Formula, Space group, Case, Theory, Result
Pd₇ScSr₂P₃, I4̄m2, "Ba-on-Sr substitution, sublattice concentration 1/4", HSE, ΔE_sub 0.46 eV
CuRbO₂(100) surface, Cmcm, 7.3 Å thick, r²SCAN, IP 3.77 eV